Calculations on PdTeS [C2/m, monoclinic] with r2SCAN yield a compression modulus of 48 GPa.
With r2SCAN, we obtain for CaZn2 [P6/mmm, hexagonal] a reflectance (λ = 450 nm) of 68 %, a reflectance (λ = 550 nm) of 67 %, a reflectance (λ = 633 nm) of 75 % and a reflectance (λ = 650 nm) of 80 %.
With r2SCAN, we obtain for CaPdAl3 [I4mm, tetragonal] a spectral extent of optical hyperbolicity of 0.00 eV and an absorptive part ε_2 of the interband dielectric function averaged from 800 to 2500 nm of 31.
With r2SCAN, we obtain for Ca3Ce2ThN6 [C2/m, monoclinic] an elastic modulus c11 of 200 GPa, an elastic modulus c12 of 91.7 GPa, an elastic modulus c13 of 87.2 GPa, an elastic modulus c22 of 261 GPa, an elastic modulus c23 of 67.6 GPa and an elastic modulus c33 of 232 GPa.
With r2SCAN, we obtain for ordered La2Mg0.5Zn2.5 [P4/mmm, tetragonal] a 5d orbital population per La atom (occupied states) of 2.7, an E_F-referenced center of mass of the occupied La 5d partial DOS of -1.57 eV, a 4f orbital population per La atom (occupied states) of 0.2, an E_F-referenced center of mass of the occupied La 4f partial DOS of -0.97 eV, a 3d orbital population per Zn atom (occupied states) of 10 and an E_F-referenced center of mass of the occupied Zn 3d partial DOS of -7.20 eV.
With r²SCAN+rVV10, we obtain for Hg2In2ClF [Pmc2_1, orthorhombic] an intraband plasma frequency of 1.86 eV, a √⟨v_F²⟩ of 6.26 ×10⁵ m/s, a resistivity–mean free path product (ρλ) of 94.9 ×10⁻¹⁶ Ω m², an ω_p,min of 0.54 eV, a ħω_p (max) of 2.81 eV and a product of bulk resistivity and mean free path (ρ_0λ) along the optimal axis of 43.0 ×10⁻¹⁶ Ω m².
Calculations on Li2MnCl4 [Imma, orthorhombic] with r²SCAN+U yield a m_e* along b of 0.94 mₑ and a m_e*[100] of 6.4 mₑ.
Calculations on beta-LiAlH4 with r²SCAN+rVV10 yield a K/G of 1.50, a longitudinal sound velocity of 6.42 km s⁻¹, a shear wave velocity of 3.81 km s⁻¹, a mean sound speed of 4.22 km s⁻¹, a Debye temperature θ_D of 609 K and an amorphous limit of the lattice thermal conductivity of 1.8 W/mK.
With r2SCAN, we obtain for K3LiPtO4 [C2/c] an E_form of -1.39 eV atom⁻¹.
With r2SCAN, we obtain for Y2CoSi [Amm2, orthorhombic] a zz component of the Co electric-field-gradient tensor in its principal axis system of 5.90 ×10²¹ V/m², an asymmetry parameter of the electric field gradient at Co of 0.35, an absolute value of the nuclear quadrupole coupling constant of cobalt of 59.9 MHz, a highest ν_NQR(Co) of 12.7 MHz, a zz component of the Si electric-field-gradient tensor in its principal axis system of 0.39 ×10²¹ V/m² and an asymmetry parameter of the electric field gradient at Si of 0.68.
Calculations on Rb4Te2S5 [Cm, monoclinic] with r²SCAN+rVV10 yield a VB1–VB2 splitting of 0.78 eV.
Calculations on BaSrMgAs2 [Cmc2_1, orthorhombic] with r2SCAN yield a bandgap (r2SCAN, SOC not included) of 1.42 eV.
With r²SCAN+rVV10, we obtain for CuCoMnSe3 [P21/m] a shortest Co–Se bond length of 2.31 angstrom, a shortest Cu–Se bond length of 2.40 angstrom and a shortest Mn–Se bond length of 2.45 angstrom.
With r²SCAN+U, we obtain for Sr2Mn(OH)6 [P21/c] an E_form of -1.86 eV atom⁻¹.
With r2SCAN, we obtain for ordered Ba0.25Sr0.5Ca0.25 [Pmm2, orthorhombic] a mean atomic volume of 55.3 A^3/atom.
Calculations on C6H3N2SBr [P-1, triclinic] with HSE06 yield a calculated VBM–CBM gap of 3.24 eV.
With r2SCAN, we obtain for V5Al2H2 [C2/m] a D(E_F) of 0.54 per eV per atom.
Calculations on TiRu3Ga2 [P4/mmm, tetragonal] with r2SCAN yield a mean atomic volume of 13.8 A^3/atom.
Calculations on KLiSnAs2 [C2/m] with r²SCAN+rVV10 yield an E_form of -0.53 eV atom⁻¹.
Calculations on NdCoH6 [R-3m] with r2SCAN yield an electron effective mass of 0.67 mₑ.
With r2SCAN, we obtain for Sc5Mg4Hf [P4/mmm, tetragonal] a volume-normalised absorption cross-section of a small spherical particle in water over 400–700 nm of 23 μm²/μm³ and a volume-normalised absorption cross-section of a small spherical particle in water over 700–1350 nm of 6.3 μm²/μm³.
With r2SCAN, we obtain for La5Ag2Si2 [Cmce, orthorhombic] a D(E_F) of 1.00 per eV per atom.
Calculations on FeAu5 [C2/m, monoclinic] with r2SCAN yield a maximum local spin magnetic moment μ_spin within a sphere of 3.34 μ_B.
Calculations on CsCO3 [P2_1/c, monoclinic] with r2SCAN yield a VB1–VB2 splitting of 0.00 eV.